Relaxed structures from a DFT study of gaseous SeCl(OSiMe3); name: chloro(trimethylsiloxo)selenium

They can include metastable forms and fragments. An ion may have rearranged or come apart. Learned potentials proposed many of the starting structures.

The neutral form of SeCl(OSiMe3) (3 C, 1 Cl, 9 H, 1 O, 1 Se and 1 Si atoms, singlet), relaxed in ωB97X-D3(BJ):
16
pbc="F F F"
Se -0.962 -1.545 2.31
Cl 0.449 -0.74 3.731
C 1.575 0.188 0.468
Si -0.202 0.085 -0.073
C -0.798 1.688 -0.801
C -0.451 -1.337 -1.252
O -1.202 -0.145 1.275
H 1.911 -0.751 0.935
H 1.725 1.001 1.194
H 2.22 0.383 -0.405
H -0.224 1.94 -1.707
H -0.682 2.513 -0.081
H -1.862 1.624 -1.078
H -0.138 -2.291 -0.8
H 0.148 -1.186 -2.165
H -1.507 -1.425 -1.551

The cation of SeCl(OSiMe3) (3 C, 1 Cl, 9 H, 1 O, 1 Se and 1 Si atoms, charge +1, doublet), relaxed in ωB97X-D3(BJ):
16
pbc="F F F"
Se -1.251 -0.875 2.722
Cl 0.23 -2.343 2.571
C 1.639 0.421 0.5
Si -0.085 0.191 -0.12
C -0.823 1.678 -0.913
C -0.397 -1.398 -1.007
O -1.096 0.078 1.377
H 2.045 -0.47 0.999
H 1.714 1.282 1.183
H 2.289 0.636 -0.366
H -0.301 1.875 -1.865
H -0.715 2.572 -0.28
H -1.89 1.531 -1.14
H 0 -2.276 -0.475
H 0.111 -1.353 -1.985
H -1.47 -1.55 -1.202

The anion of SeCl(OSiMe3) (3 C, 1 Cl, 9 H, 1 O, 1 Se and 1 Si atoms, charge -1, doublet), relaxed in ωB97X-D3(BJ):
16
pbc="F F F"
Se 1.122 2.466 1.122
Cl 3.34 3.728 0.992
C -1.464 -1.376 0.797
Si -0.242 -0.066 0.22
C -0.914 0.706 -1.355
C 1.387 -0.909 -0.175
O -0.096 1.025 1.431
H -1.615 -2.151 0.025
H -1.1 -1.869 1.713
H -2.443 -0.922 1.024
H -0.217 1.473 -1.728
H -1.055 -0.055 -2.142
H -1.885 1.192 -1.166
H 1.263 -1.671 -0.963
H 1.795 -1.403 0.723
H 2.125 -0.166 -0.516

The neutral form of Se(OSiMe3) (3 C, 9 H, 1 O, 1 Se and 1 Si atoms, doublet), relaxed in ωB97X-D3(BJ):
15
pbc="F F F"
Se -0.639 -2.141 2.23
C 0.075 1.241 1.253
Si 0.109 -0.205 0.079
C -1.527 -0.405 -0.787
C 1.513 -0.069 -1.133
O 0.45 -1.618 0.95
H -0.088 2.18 0.7
H 1.028 1.329 1.799
H -0.736 1.134 1.99
H -1.52 -1.288 -1.446
H -2.347 -0.522 -0.062
H -1.744 0.481 -1.407
H 1.551 -0.95 -1.792
H 1.396 0.826 -1.765
H 2.479 0.007 -0.609

The cation of Se(OSiMe3) (3 C, 9 H, 1 O, 1 Se and 1 Si atoms, charge +1, triplet), relaxed in ωB97X-D3(BJ):
15
pbc="F F F"
Se -0.415 -2.388 2.188
C 0.072 1.276 1.269
Si 0.073 -0.051 -0.013
C -1.565 -0.379 -0.795
C 1.527 -0.09 -1.135
O 0.35 -1.565 0.982
H -0.061 2.25 0.769
H 1.024 1.314 1.82
H -0.757 1.163 1.985
H -1.547 -1.284 -1.421
H -2.372 -0.469 -0.051
H -1.821 0.471 -1.451
H 1.531 -0.992 -1.766
H 1.487 0.786 -1.804
H 2.474 -0.042 -0.577

The anion of Se(OSiMe3) (3 C, 9 H, 1 O, 1 Se and 1 Si atoms, charge -1, singlet), relaxed in ωB97X-D3(BJ):
15
pbc="F F F"
Se 2.023 2.305 -1.001
C 0.841 -0.003 1.53
Si 0.247 0.062 -0.253
C -1.324 1.095 -0.312
C -0.221 -1.699 -0.754
O 1.387 0.543 -1.305
H 0.06 -0.408 2.198
H 1.737 -0.641 1.611
H 1.117 1.007 1.867
H -1.731 1.113 -1.337
H -2.096 0.688 0.365
H -1.097 2.132 -0.022
H 0.661 -2.36 -0.71
H -0.997 -2.114 -0.089
H -0.606 -1.718 -1.787
